First-principles data

r²SCAN gives Ba₃O₆RhSr in R3̄c, no. 167 an occupation n_5p per Ba atom of 5.9, a normalized first moment of the occupied Ba 5p projected density of states about the VBM of -11.71 eV, an occupation n_4d per Rh atom of 7.0, a normalized first moment of the occupied Rh 4d projected density of states about the VBM of -3.24 eV, an occupation n_2p per O atom of 5.2 and a normalized first moment of the occupied O 2p projected density of states about the VBM of -2.51 eV.
r2SCAN+rVV10 predicts that Sn4I7Br in P3m1 has an occupation n_5s per Sn atom of 2.0, a normalized first moment of the occupied Sn 5s projected density of states about the VBM of -5.50 eV, an occupation n_5p per Sn atom of 1.6, an occupation n_5p per I atom of 5.2, a normalized first moment of the occupied I 5p projected density of states about the VBM of -2.22 eV and an occupation n_4p per Br atom of 5.3.
r2SCAN+rVV10 gives AgI2Br4 in P1 an occupation n_4d per Ag atom of 9.7, a centroid of the occupied Ag 4d PDOS (E<sub>F</sub> = 0) of -3.59 eV, an occupation n_5p per I atom of 4.8, a centroid of the occupied I 5p PDOS (E<sub>F</sub> = 0) of -2.39 eV, an occupation n_4p per Br atom of 5.3 and a centroid of the occupied Br 4p PDOS (E<sub>F</sub> = 0) of -2.41 eV.
r2SCAN+rVV10 predicts that C<sub>4</sub>H<sub>14</sub>F<sub>6</sub>N<sub>8</sub>S<sub>2</sub>Si in P-1, no. 2 has an occupation n_1s per H atom of 0.5, a normalized first moment of the occupied H 1s projected density of states about the VBM of -8.16 eV, an occupation n_3p per S atom of 4.4, a normalized first moment of the occupied S 3p projected density of states about the VBM of -1.17 eV, an occupation n_2p per F atom of 5.7 and a normalized first moment of the occupied F 2p projected density of states about the VBM of -4.47 eV.
r²SCAN predicts that TaMnCo4 in F-43m has an occupation n_5d per Ta atom of 4.2, a centroid of the occupied Ta 5d PDOS (E<sub>F</sub> = 0) of -2.99 eV, an occupation n_3d per Mn atom of 5.6, a centroid of the occupied Mn 3d PDOS (E<sub>F</sub> = 0) of -2.74 eV, an occupation n_3d per Co atom of 7.8 and a centroid of the occupied Co 3d PDOS (E<sub>F</sub> = 0) of -2.83 eV.
r²SCAN gives Al<sub>2</sub>Ga<sub>3</sub>La<sub>3</sub> in Cmcm, no. 63 an occupation n_5d per La atom of 2.1, a centroid of the occupied La 5d PDOS (E<sub>F</sub> = 0) of -1.58 eV, an occupation n_4f per La atom of 0.1, a centroid of the occupied La 4f PDOS (E<sub>F</sub> = 0) of -1.31 eV, an occupation n_4s per Ga atom of 1.1 and a centroid of the occupied Ga 4s PDOS (E<sub>F</sub> = 0) of -6.43 eV.
r²SCAN gives AmSr<sub>2</sub>K<sub>3</sub>O<sub>6</sub> in C2/m, no. 12 an occupation n_3p per K atom of 5.9, a normalized first moment of the occupied K 3p projected density of states about the VBM of -13.14 eV, an occupation n_6d per Am atom of 1.5, a normalized first moment of the occupied Am 6d projected density of states about the VBM of -2.73 eV, an occupation n_5f per Am atom of 5.8 and a normalized first moment of the occupied Am 5f projected density of states about the VBM of -1.15 eV.
r2SCAN+rVV10 gives SnLa<sub>4</sub>Sb<sub>2</sub> in I-42d, no. 122 an occupation n_5d per La atom of 2.1, a centroid of the occupied La 5d PDOS (E<sub>F</sub> = 0) of -2.01 eV, an occupation n_4f per La atom of 0.1, a centroid of the occupied La 4f PDOS (E<sub>F</sub> = 0) of -1.60 eV, an occupation n_5s per Sn atom of 1.3 and a centroid of the occupied Sn 5s PDOS (E<sub>F</sub> = 0) of -7.03 eV.
r²SCAN gives In<sub>4</sub>PtIrLa<sub>2</sub> in Amm2, no. 38 an occupation n_5d per Pt atom of 8.9, a centroid of the occupied Pt 5d PDOS (E<sub>F</sub> = 0) of -3.51 eV, an occupation n_5s per In atom of 1.1, a centroid of the occupied In 5s PDOS (E<sub>F</sub> = 0) of -6.02 eV, an occupation n_5p per In atom of 2.0 and a centroid of the occupied In 5p PDOS (E<sub>F</sub> = 0) of -2.93 eV.
r2SCAN+U+rVV10 gives KBaMnBr5 in C2/c an occupation n_4p per Br atom of 5.7 and a normalized first moment of the occupied Br 4p projected density of states about the VBM of -1.18 eV.
r2SCAN+rVV10 predicts that IrTl<sub>3</sub>F<sub>7</sub> in Cm, no. 8 has an occupation n_2p per F atom of 5.5 and a normalized first moment of the occupied F 2p projected density of states about the VBM of -4.68 eV.
r2SCAN+rVV10 gives C<sub>19</sub>H<sub>15</sub>NOS<sub>2</sub> in P2<sub>1</sub>, no. 4 an occupation n_2p per C atom of 2.8, a normalized first moment of the occupied C 2p projected density of states about the VBM of -4.61 eV, an occupation n_1s per H atom of 0.7, a normalized first moment of the occupied H 1s projected density of states about the VBM of -5.73 eV, an occupation n_2p per O atom of 4.7 and a normalized first moment of the occupied O 2p projected density of states about the VBM of -3.68 eV.
r²SCAN gives Al<sub>5</sub>CoTa in P4/mmm, no. 123 an occupation n_5d per Ta atom of 4.4, a centroid of the occupied Ta 5d PDOS (E<sub>F</sub> = 0) of -2.98 eV, an occupation n_3d per Co atom of 8.2, a centroid of the occupied Co 3d PDOS (E<sub>F</sub> = 0) of -2.21 eV, an occupation n_3p per Al atom of 2.2 and a centroid of the occupied Al 3p PDOS (E<sub>F</sub> = 0) of -4.33 eV.
r²SCAN predicts that Ga<sub>7</sub>ZnBa<sub>2</sub> in P-4m2, no. 115 has an occupation n_4p per Ga atom of 2.4 and a centroid of the occupied Ga 4p PDOS (E<sub>F</sub> = 0) of -3.01 eV.
r²SCAN gives Sc<sub>4</sub>C<sub>2</sub>BiS in P-6m2, no. 187 an occupation n_6p per Bi atom of 3.6, a centroid of the occupied Bi 6p PDOS (E<sub>F</sub> = 0) of -3.17 eV, an occupation n_3p per S atom of 4.8 and a centroid of the occupied S 3p PDOS (E<sub>F</sub> = 0) of -4.34 eV.
r2SCAN+rVV10 gives C28H18Cl6 in P-1 an occupation n_2p per C atom of 3.1, an occupation n_1s per H atom of 0.7, a normalized first moment of the occupied H 1s projected density of states about the VBM of -5.77 eV, an occupation n_3p per Cl atom of 5.1 and a normalized first moment of the occupied Cl 3p projected density of states about the VBM of -3.21 eV.
r²SCAN predicts that MoAgTlO<sub>5</sub> in C2/c, no. 15 has an occupation n_4d per Mo atom of 3.4, a normalized first moment of the occupied Mo 4d projected density of states about the VBM of -4.86 eV, an occupation n_2p per O atom of 4.8 and a normalized first moment of the occupied O 2p projected density of states about the VBM of -3.16 eV.
r²SCAN gives Pb<sub>2</sub>BO<sub>3</sub>F in P6<sub>3</sub>/m, no. 176 an occupation n_2p per O atom of 4.9, a normalized first moment of the occupied O 2p projected density of states about the VBM of -2.71 eV, an occupation n_2p per F atom of 5.6 and a normalized first moment of the occupied F 2p projected density of states about the VBM of -2.85 eV.
r2SCAN+rVV10 gives C<sub>4</sub>H<sub>6</sub>O<sub>4</sub>Zn in P2<sub>1</sub>/c, no. 14 an occupation n_3d per Zn atom of 9.9, a normalized first moment of the occupied Zn 3d projected density of states about the VBM of -3.80 eV, an occupation n_1s per H atom of 0.6, a normalized first moment of the occupied H 1s projected density of states about the VBM of -3.98 eV, an occupation n_2p per C atom of 2.5 and a normalized first moment of the occupied C 2p projected density of states about the VBM of -4.34 eV.
r2SCAN+rVV10 predicts that ordered Sr<sub>0.5</sub>Ca<sub>0.5</sub>AgBi in P-3m1, no. 164 has an occupation n_4d per Ag atom of 9.9, a centroid of the occupied Ag 4d PDOS (E<sub>F</sub> = 0) of -5.50 eV, an occupation n_6s per Bi atom of 1.8, a centroid of the occupied Bi 6s PDOS (E<sub>F</sub> = 0) of -11.52 eV, an occupation n_6p per Bi atom of 4.6 and a centroid of the occupied Bi 6p PDOS (E<sub>F</sub> = 0) of -2.73 eV.
r²SCAN predicts that Ru3Rh6Pt2 in P-1 has an occupation n_4d per Ru atom of 7.1, a centroid of the occupied Ru 4d PDOS (E<sub>F</sub> = 0) of -3.08 eV, an occupation n_4d per Rh atom of 8.1, a centroid of the occupied Rh 4d PDOS (E<sub>F</sub> = 0) of -3.15 eV, an occupation n_5d per Pt atom of 8.8 and a centroid of the occupied Pt 5d PDOS (E<sub>F</sub> = 0) of -4.12 eV.
r²SCAN gives TiMn4Sn in F-43m an occupation n_3d per Ti atom of 3.0, a centroid of the occupied Ti 3d PDOS (E<sub>F</sub> = 0) of -1.72 eV, an occupation n_3d per Mn atom of 5.8, a centroid of the occupied Mn 3d PDOS (E<sub>F</sub> = 0) of -2.44 eV, an occupation n_5s per Sn atom of 1.4 and a centroid of the occupied Sn 5s PDOS (E<sub>F</sub> = 0) of -8.71 eV.
r2SCAN+rVV10 gives rucklidgeite (Bi<sub>2</sub>PbTe<sub>4</sub>) an occupation n_5s per Te atom of 1.8, a normalized first moment of the occupied Te 5s projected density of states about the VBM of -10.80 eV, an occupation n_5p per Te atom of 4.4 and a normalized first moment of the occupied Te 5p projected density of states about the VBM of -2.28 eV.
r²SCAN gives CaLaRhPd in Amm2 an occupation n_4d per Pd atom of 9.5 and a centroid of the occupied Pd 4d PDOS (E<sub>F</sub> = 0) of -2.87 eV.
r2SCAN+U+rVV10 predicts that Al<sub>2</sub>CuCl<sub>8</sub> in P2<sub>1</sub>/c, no. 14 has an occupation n_3d per Cu atom of 9.3, a normalized first moment of the occupied Cu 3d projected density of states about the VBM of -3.30 eV, an occupation n_3p per Al atom of 1.5, an occupation n_3p per Cl atom of 5.4 and a normalized first moment of the occupied Cl 3p projected density of states about the VBM of -1.67 eV.
r2SCAN+rVV10 predicts that HfGaTlBr<sub>6</sub> in P-31c, no. 163 has an occupation n_6s per Tl atom of 2.0, a normalized first moment of the occupied Tl 6s projected density of states about the VBM of -3.94 eV, an occupation n_6p per Tl atom of 0.8, an occupation n_4s per Ga atom of 1.9, a normalized first moment of the occupied Ga 4s projected density of states about the VBM of -2.80 eV and an occupation n_4p per Ga atom of 0.9.
r²SCAN predicts that ZrBaGe<sub>3</sub>O<sub>9</sub> in P-6c2, no. 188 has an occupation n_4p per Ge atom of 1.0, a normalized first moment of the occupied Ge 4p projected density of states about the VBM of -3.75 eV, an occupation n_2p per O atom of 5.0 and a normalized first moment of the occupied O 2p projected density of states about the VBM of -1.94 eV.
r2SCAN+rVV10 gives Rb3SnBr7 in Cm an occupation n_4p per Rb atom of 6.0, a normalized first moment of the occupied Rb 4p projected density of states about the VBM of -9.53 eV, an occupation n_5s per Sn atom of 1.2, a normalized first moment of the occupied Sn 5s projected density of states about the VBM of -7.59 eV, an occupation n_5p per Sn atom of 1.9 and an occupation n_4p per Br atom of 5.5.
r²SCAN predicts that Ru<sub>5</sub>Mg<sub>2</sub>P<sub>3</sub> in Cmc2<sub>1</sub>, no. 36 has an occupation n_4d per Ru atom of 7.4, a centroid of the occupied Ru 4d PDOS (E<sub>F</sub> = 0) of -2.74 eV, an occupation n_3p per P atom of 3.5 and a centroid of the occupied P 3p PDOS (E<sub>F</sub> = 0) of -5.48 eV.
r²SCAN gives Ni<sub>2</sub>TlSe<sub>2</sub> in I4/mmm, no. 139 an occupation n_6s per Tl atom of 1.8, a centroid of the occupied Tl 6s PDOS (E<sub>F</sub> = 0) of -5.61 eV, an occupation n_6p per Tl atom of 1.0, an occupation n_3d per Ni atom of 8.8, a centroid of the occupied Ni 3d PDOS (E<sub>F</sub> = 0) of -2.17 eV and an occupation n_4p per Se atom of 4.6.
r2SCAN+rVV10 predicts that K11In6Bi9 in P-1 has an occupation n_3p per K atom of 6.0, a normalized first moment of the occupied K 3p projected density of states about the VBM of -14.93 eV, an occupation n_5s per In atom of 1.2, a normalized first moment of the occupied In 5s projected density of states about the VBM of -5.26 eV, an occupation n_5p per In atom of 1.9 and an occupation n_6s per Bi atom of 1.7.
r²SCAN predicts that GaNi<sub>2</sub>Ca in R-3m, no. 166 has an occupation n_3d per Ni atom of 9.0, a centroid of the occupied Ni 3d PDOS (E<sub>F</sub> = 0) of -1.79 eV, an occupation n_4s per Ga atom of 1.4, a centroid of the occupied Ga 4s PDOS (E<sub>F</sub> = 0) of -7.05 eV, an occupation n_4p per Ga atom of 2.9 and a centroid of the occupied Ga 4p PDOS (E<sub>F</sub> = 0) of -2.93 eV.